Simulation summary

## GeMoO4 (C2/m)
r2SCAN results
formation energy from the elements: -1.94 eV per atom